- a-InGaZnO₄ model prepared by cooling at 270 K/ps, In atom (with a share of the trapped electrons; neighbours O at 2.08, 2.13, 2.21 and 2.30 Å; nearest metal Zn at 2.96 Å; 1.92 Å from the defect) at an O vacancy (charge 0; the missing O was bonded to 2 In and 2 Zn; nearest metals Zn at 1.7 Å, In at 1.9 Å, In at 2.1 Å, Zn at 2.6 Å and Zn at 3.2 Å): LAK on r2SCAN geometries (remark: such values missed their lab check, which had only other elements; a learned potential made the glass) ¹¹⁵In nuclear quadrupole coupling constant (C_Q) 246 MHz, EFG tensor asymmetry 0.42